Formula & System & Method & Remark & Result \\
\hline
the gas-phase reaction GeEtCl3 → GeHCl3 + C2H4 & - & ωB97M(2)//PBE0-D3(BJ) & not checked against measurements & enthalpy change of the reaction at 298 K 145.6 kJ mol⁻¹ \\
gas-phase reaction Mn(MeCp)(CO)3 + NH3 → Mn(NH2)(CO)3 + MeCpH & - & PBE0-D3(BJ) & not checked against measurements & enthalpy change of the reaction at 298 K 240.2 kJ mol⁻¹; reaction entropy at 298 K and 1 bar 53 J/(mol K) \\
the gas-phase reaction Co(acac)2 → Co(acac) + acac & acac: acetylacetonate & RPBE//PBE0-D3(BJ) & not checked against measurements & molar reaction enthalpy at 298 K 352.8 kJ mol⁻¹ \\
gas-phase reaction N2H4 → 2 NH2 & - & ωB97M-V//PBE0-D3(BJ) & not checked against measurements & molar reaction enthalpy at 298 K 278.0 kJ mol⁻¹ \\
gas-phase reaction PtCp2 + H2O → PtCp(OH) + CpH & - & CCSD(T)//PBE0-D3(BJ) & not checked against measurements & enthalpy change of the reaction at 298 K 111.2 kJ mol⁻¹ \\
the gas-phase reaction CH3N(CH3)CHCHN(CH3)CH3 → CH3N(CH3)CHCHNCH3 + CH3 & - & CCSD(T)//PBE0-D3(BJ) & - & molar reaction enthalpy at 298 K 245.6 kJ mol⁻¹ \\
the gas-phase reaction Al(CH3)3 + HOSiH2OSiH2OH → Al(OSiH2OSiH2OH)(CH3)2 + CH4 & second reactant: a molecular model of a pair of neighbouring silanols; surface modeled: silica & r²SCAN-D4//ωB97X-D3(BJ) & not checked against measurements; the new group bends back onto the metal, which a surface may not allow & ΔH of reaction at 298 K -233.5 kJ mol⁻¹ \\
the gas-phase silylation TaBr5 + SiH2Cl2 → Ta(SiHCl2)Br4 + HBr & - & PBE0-D3(BJ)//ωB97X-D3(BJ) & not checked against measurements & ΔH of reaction at 298 K 100.1 kJ mol⁻¹ \\
gas-phase metathesis TiCl4 + Al(N(CH3)2)3 → Ti(N(CH3)2)Cl3 + Al(N(CH3)2)2Cl & - & ωB97M-V//ωB97X-D3(BJ) & not checked against measurements & ΔH of reaction at 298 K -56.7 kJ mol⁻¹; Gibbs free energy change for the reaction at 100 °C and 1 bar -70.2 kJ mol⁻¹; Gibbs free energy change for the reaction at 200 °C and 1 bar -73.6 kJ mol⁻¹; Gibbs free energy change for the reaction at 300 °C and 1 bar -77.0 kJ mol⁻¹; Gibbs free energy change for the reaction at 400 °C and 1 bar -80.3 kJ mol⁻¹ \\
gas-phase reaction BH2I → BI + H2 & - & ωB97M(2)//PBE0-D3(BJ) & not checked against measurements & molar reaction enthalpy at 298 K 293.5 kJ mol⁻¹ \\
gas-phase ligand exchange between RhF6 and BH3 to form RhHF5 and BH2F & - & PW6B95-D3(BJ)//ωB97X-D3(BJ) & not checked against measurements; a species has a lower, rearranged form & ΔH of reaction at 298 K -213.4 kJ mol⁻¹ \\
gas-phase reaction cyclo[C(CH(CH3)2)CH2CH2CH(CH3)CH2CH] → cyclo[C(CHCH3)CH2CH2CH(CH3)CH2CH] + CH3 & - & optB88-vdW//PBE0-D3(BJ) & - & molar reaction enthalpy at 298 K 290.1 kJ mol⁻¹ \\
gas-phase reaction SiH3(nBu) → SiH2 + butane & - & r²SCAN-D4//PBE0-D3(BJ) & - & enthalpy change of the reaction at 298 K 239.5 kJ mol⁻¹ \\
gas-phase reaction Ti(N(CH3)2)4 → Ti(CH3NCH2)(N(CH3)2)2 + HN(CH3)2 & - & r²SCAN+rVV10//PBE0-D3(BJ) & not checked against measurements & molar reaction enthalpy at 298 K 213.4 kJ mol⁻¹ \\
the gas-phase reaction Al(iPr-amd)Cl2 → Al(CH3CH(CH3)NC(CH3)NCHCH3)Cl2 + CH3 & iPr-amd: N,N'-diisopropylacetamidinate & PBE0-D3(BJ) & not checked against measurements & molar reaction enthalpy at 298 K 312.2 kJ mol⁻¹; reaction entropy at 298 K and 1 bar 181 J/(mol K) \\
oxidative addition reaction CuCl + SiH4 → CuH(SiH3)Cl in the gas phase & - & ωB97M-V//ωB97X-D3(BJ) & this method missed its lab check on transition metals' reaction enthalpies; a species has a lower, rearranged form; a species is a high-lying triplet, not what would really form & ΔH of reaction at 298 K 210.6 kJ mol⁻¹; Gibbs free energy change for the reaction at 100 °C and 1 bar 242.4 kJ mol⁻¹; Gibbs free energy change for the reaction at 200 °C and 1 bar 251.2 kJ mol⁻¹; Gibbs free energy change for the reaction at 300 °C and 1 bar 259.6 kJ mol⁻¹; Gibbs free energy change for the reaction at 400 °C and 1 bar 267.9 kJ mol⁻¹ \\